Simulation summary

An O atom (bonded to 1 In, 1 Ga and 1 Zn; 3.98 Å from the defect) at interstitial H (charge -1; as H on metal; nearest metals Zn at 1.7 Å, Zn at 1.7 Å, Ga at 2.2 Å, In at 2.8 Å and In at 3.0 Å) in non-crystalline InGaZnO₄ was studied in DFT (r2SCAN) (remark: not checked against measurements; a learned potential made the glass; usually not the lowest form at this charge; without the cell's charged background, about 0.2 eV higher per unit of positive charge; with the core hole its sign may differ), where its O 1s BE shift (initial state only) vs. mean O BE of the defect-free film equals -0.27 eV and its initial-state oxygen 1s core-electron binding energy minus that of the same atom without the defect equals -0.05 eV.